Computed values

1. Pd atom at a Σ9 [1-10] asymmetric tilt boundary with (111)/(-1-15) boundary planes in fcc Cu, substituting for Cu 1.4 Å from the boundary plane, one solute atom per 1.00 nm²: r2SCAN (remark: this method missed its lab check) energy change on moving the solute from a substitutional site in bulk Cu to the segregation site -0.17 eV